Compound	Space group	Method	Magnetization M [μB per atom]
MnPtAu2	I4/mmm	PBE	1.10